First-principles data

| Formula | Space group | Case | Method | Remark | Result |
|---|---|---|---|---|---|
| InGa7P8 | Amm2 | Se substituting for P (site 3 of 4), 1 in 16 | DFT (LDA) | doubtful: it includes the strain energy of another functional's geometry | substitutional energy 0.7 eV |
| TiWB2 | Amm2 | (110) surface, 6.6 Å film | DFT (PBEsol) | - | average nearest-neighbor distance 2.023 Å; geometric slab thickness excluding atomic radii 5.408 Å; shortest interatomic distance d_min 1.761 Å |
| Mg2Pd3Sn | P-3m1 | (10-10) face, film 11.7 angstroms in thickness | AM05 | - | near-Fermi-level density of states (DOS, window half-width ≈ 0.2 eV) 0.369 states/eV per atom |
| AuCu2Zn | Pmm2 | Ag substituting for Zn, 1 in 8 | PET-OMat-S (machine-learned potential) | - | substitutional energy 0.5 eV |
| NbPSc | Pnma | - | DFT (r2SCAN) | - | cell volume per atom 17 Å³ per atom |
| SSe4TeY4 | Cm | - | hybrid DFT (HSE06) | - | mixing energy relative to Y2SSe2 and Y2TeSe2 in the C2/m structure -1.410 meV per atom |
| La8Pd5Pt | I-4 | Ni_Pd (site 1 of 2), on 1 of 10 sublattice sites | PET-OMat-S (machine-learned potential) | - | substitutional energy 1.0 eV |
| NbRuTiW | Pmmm | W_Nb^0, 32-atom cell, chemical potentials of the pure elements | DFT (r2SCAN) | - | formation energy E_f 0.3 eV |
| CuGaSi2Sr | I-4m2 | Cu_Si^0, supercell of 25 atoms | HISS | - | near-Fermi-level density of states (DOS, window half-width ≈ 0.4 eV) 0.167 states/eV per atom |
| Mg2N4SiSn | I-42m | Al_Si, on 1 of 5 sublattice sites | DFT (PBEsol) | - | computed maximum bandgap in the neighbourhood of the Fermi energy 1.372 eV; computed gap between the highest occupied and lowest unoccupied levels 0.000 eV |
| CaPd3Sb4Sr2 | P-4m2 | v_Sb^0 (site 2 of 3), supercell of 30 atoms | HSE03 | - | near-Fermi-level density of states (DOS, window half-width ≈ 0.4 eV) 0.362 states/eV per atom |
| Al4FeSc2Si2 | I4/mmm | v_Al^0, supercell of 36 atoms | r2SCAN+rVV10 | - | near-Fermi-level density of states (DOS, window half-width ≈ 0.4 eV) 0.420 states/eV per atom |